DFT results

ordered Si0.375Ge0.625 in Pm, monoclinic (+2% biaxial strain in (010), no Poisson relaxation) was studied in PBEsol, where its nearest-neighbor distance averaged over all atoms equals 2.433 Å, its distance from silicon to the closest atom in its first coordination shell equals 2.392 Å and its maximum distance from Si to its first-shell neighbors equals 2.470 Å. Within PBEsol, Ag1 Br2 F3 Na4 in Immm, orthorhombic (+2% uniaxial deformation along [010], cell otherwise fixed) is found to have a nearest-neighbor distance averaged over all atoms of 2.464 Å, a distance from bromine to the closest atom in its first coordination shell of 2.815 Å and a maximum distance from Br to its first-shell neighbors of 3.018 Å. Within PBE, C1 Ta1 in P63/mmc, hexagonal (in the TaN lattice) is found to have a nearest-neighbor distance averaged over all atoms of 2.242 Å and an average C-site bond length (6 nearest neighbors) of 2.242 Å. Within PBE, ordered Ga0.8Al0.2P in Imm2, orthorhombic (-3.6% biaxial strain in (001), no Poisson relaxation) is found to have a nearest-neighbor distance averaged over all atoms of 2.326 Å, a distance from aluminum to the closest atom in its first coordination shell of 2.325 Å and a maximum distance from Al to its first-shell neighbors of 2.326 Å. Al1 C2 Nb1 in P63mc, hexagonal (in the GaNbC2 lattice) was studied in PBE, where its nearest-neighbor distance averaged over all atoms equals 2.032 Å and its average Al-site bond length (4 nearest neighbors) equals 2.093 Å. SrPbZr2O6 in Pmm2 (+1.5% uniaxial strain along [010], other dimensions held) was studied in PBEsol, where its nearest-neighbor distance averaged over all atoms equals 2.154 Å, its distance from oxygen to the closest atom in its first coordination shell equals 1.995 Å and its maximum distance from O to its first-shell neighbors equals 2.230 Å. clinoenstatite-type MgGeO3 (+2.4% [001] uniaxial strain) was studied in PBEsol (remark: doubtful), where its nearest-neighbor distance averaged over all atoms equals 1.809 Å and its distance from germanium to the closest atom in its first coordination shell equals 1.717 Å. Within PBEsol, ZrAu2 in I4/mmm (on the lattice of TiAu2) is found to have a nearest-neighbor distance averaged over all atoms of 2.783 Å and an average Zr-site bond length (10 nearest neighbors) of 2.804 Å.